DFT results

In3Ga2Sb5 (R3m), (0001)-plane biaxial strain: -1.5% | MACE-MPA-0 (machine-learned potential) | volume per atom: 32.9 Å³ per atom
ZrHf3N4 (C2/m) | PET-OMat-S (machine-learned potential) | volume per atom: 11.8 Å³ per atom